With r2SCAN+rVV10//rev-vdW-DF2, we obtain for the reaction Si3H8* → SiH3SiH2SiH2* + H* on Si-terminated CoSi2(111) precovered with 2.7 Me-amd per nm² (1.49 nm² cell, Me-amd: N,N'-dimethylacetamidinate) (remark: the same calculation in rev-vdW-DF2 missed its lab check on clean surfaces' barriers; the layer rearranges into a lower form than its reference; the layer has a lower arrangement that the search missed) an E$_{TS}$ − E(separately adsorbed products) of 1.57 eV. With rev-vdW-DF2, we obtain for Si$_{2}$H$_{6}$* → 2 SiH$_{3}$* on Si-terminated tetragonal MoSi$_{2}$(112) with 6.5 Br/nm² preadsorbed (supercell area of 1.24 nm²) (remark: this method missed its lab check on clean surfaces' barriers; the surface itself rearranges; the layer rearranges into a higher form than its reference, and a lower one may exist; the layer has a lower arrangement that the search missed; DFT didn't follow the whole path) an E$_{TS}$ − E(separately adsorbed products) of 1.60 eV. With optB88-vdW//rev-vdW-DF2, we obtain for the reaction NH3* + F* → NH2* + HF* on Rh(111) precovered with 11.9 F per nm² (1.01 nm² cell) (remark: the same calculation in rev-vdW-DF2 missed its lab check on clean surfaces' barriers; an adsorbed state may be short-lived; the layer rearranges into a higher form than its reference, and a lower one may exist; the barrier may be too high, as the path starts above the reactants' lowest state; the saddle has no imaginary mode on a rigid slab) an E$_{TS}$ − E(separately adsorbed products) of 1.59 eV. With rev-vdW-DF2, we obtain for the bond scission step AlH(CH$_{3}$)$_{2}$* → Al(CH$_{3}$)$_{2}$* + H* on the Al/Sc-terminated (111) facet of Al$_{3}$Sc at an initial coverage of 5.2 I* per nm² (supercell area of 1.16 nm²) (remark: this method missed its lab check on clean surfaces' barriers; the layer rearranges into a higher form than its reference, and a lower one may exist) an E$_{TS}$ − E(separately adsorbed products) of 0.39 eV. Calculations on the reaction C2* → 2 C* on Al/Co-terminated CoAl(110) precovered with 14.3 Al per nm² (supercell area of 0.91 nm²) with rev-vdW-DF2 (remark: this method missed its lab check on clean surfaces' barriers; the surface itself rearranges; the barrier may be too high, as the path starts above the reactants' lowest state) yield an E$_{TS}$ − E(separately adsorbed products) of 1.75 eV. Calculations on the reaction SiH3Cl* → SiH3* + Cl* on Si-terminated IrSi(011) (axes b < a < c) precovered with 4.4 PF3 per nm² (supercell area of 1.57 nm²) with RPBE//rev-vdW-DF2 (remark: an adsorbed state may be short-lived; only an estimate, as no saddle converged) yield an E$_{TS}$ − E(separately adsorbed products) of 1.16 eV. With r2SCAN+rVV10//rev-vdW-DF2, we obtain for the decomposition of WO$_{2}$Cl$_{2}$* to WO$_{2}$Cl* + Cl* over silicon-terminated tetragonal WSi$_{2}$(112) with preadsorbed oxygen (12.9 atoms/nm²) (supercell area of 1.24 nm²) (remark: the same calculation in rev-vdW-DF2 missed its lab check on clean surfaces' barriers; the surface itself rearranges; the layer rearranges into a higher form than its reference, and a lower one may exist; may include a further rebuilding of the surface) an E$_{TS}$ − E(separately adsorbed products) of 2.82 eV. With r2SCAN+rVV10//rev-vdW-DF2, we obtain for dissociation of adsorbed Si$_{3}$H$_{8}$ into SiH$_{3}$SiH$_{2}$SiH$_{2}$* and H* on Si-terminated NiSi$_{2}$(111) bearing 1.7 PF$_{3}$ per nm² (supercell area of 1.15 nm²) (remark: the same calculation in rev-vdW-DF2 missed its lab check on clean surfaces' barriers; an adsorbed state may be short-lived; only an estimate, as no saddle converged) an E$_{TS}$ − E(separately adsorbed products) of 1.60 eV.